First-principles data

* monoclinic ordered InP₀.₂₅As₀.₇₅ [#8]: r2SCAN density 5.341 g/cm³, mean distance to the nearest neighbour 2.604 Å, lattice constant a 15.88 Å, lattice constant b 4.275 Å, lattice constant c 7.403 Å, β of the conventional cell 117.8 °